SnO2 (tin dioxide) (space group P63mc) by SevenNet-l3i5 (machine-learned potential) (remark: doubtful: it includes the strain energy of another functional's geometry) -> ΔE_f -1.47 eV atom⁻¹; vs observed: SnO2 (rutile, P42/mnm): formation enthalpy -138.8 kcal/mol
NaCoBiO4 (space group P4322) by DFT (r2SCAN) -> largest local spin magnetic moment μ_spin 2.700 μ_B
ZrSi3C2Ge2 (space group Pm) by DFT (r2SCAN) -> density 4.365 g/cm^3, ⟨d_NN⟩ 2.037 angstrom, lattice parameter a 5.225 angstrom, b 3.579 angstrom, lattice parameter c 7.027 angstrom, lattice parameter β (conventional cell) 93.43 degrees
AlBNAs (space group R3m), (0001)-plane biaxial strain: -2.25%, cell clamped out of plane by DFT (PBE) -> total energy per atom referenced to zero strain 16.27 meV atom⁻¹, half-trace of the in-plane stress tensor (compression negative) -9.653 GPa
PbMg4SeTe4 (space group R3m) by DFT (PBEsol) -> CBM effective mass 0.66 m_e
NaBaTiBiO6 (space group F-43m) by DFT (PBE) -> CBM effective mass 0.34 m_e
WSe3 (tungsten triselenide) (space group P4/ncc) by DFT (PBEsol) (remark: without LO-TO splitting) -> maximum zone-center phonon frequency (no LO-TO splitting) 344 cm⁻¹
Ir2Al9 (space group P21/c), -3.6% uniaxial strain along [001] by DFT (PBE) -> maximum distance from Ir to its first-shell neighbors 2.602 angstrom, mean strain normal to the load axis 0.734 %
ordered Hf0.5Zr0.5S2, 2D sheet, uniaxial strain of +2.4% parallel to the shortest primitive vector by MACE-MPA-0 (machine-learned potential) (remark: without LO-TO splitting) -> maximum zone-center phonon frequency (no LO-TO splitting) 310 cm⁻¹
MgCdZn2Te4 (space group Cm) by DFT (PBEsol) -> theoretical band gap E_g 1.15 eV
W2Te3S, sheet by HSE06@PBE -> theoretical lowest direct band-gap energy E_dir 1.670 eV
BaSrTiSnO6 (space group F-43m), (001) plane strained biaxially by -4.5% by PET-MAD-S 1.6 (machine-learned potential) -> total energy per atom referenced to zero strain 66.51 meV atom⁻¹, half-trace of the in-plane stress tensor (compression negative) -19.91 GPa
WTaSe2Te2 (space group P3m1) by rev-vdW-DF2 -> density 9.078 g/cm^3, ⟨d_NN⟩ 2.644 angstrom, lattice parameter a 3.488 angstrom, lattice parameter c 27.00 angstrom, average nearest-neighbor distance at the 6-coordinate Ta site 2.693 angstrom
Cu3Au3InSn (space group Pmm2) by DFT (PBEsol) -> volume per atom 17.2 Å3/atom
Y2Ru2GeSi (space group Pmn21), +1.5% uniaxial strain along [100] by DFT (LDA) -> density of states within about 0.4 eV of the Fermi energy 0.662 states/eV per atom
MgZn2Te3 (space group Cm), +1% [100] uniaxial strain by rev-vdW-DF2 -> theoretical band gap E_g 1.17 eV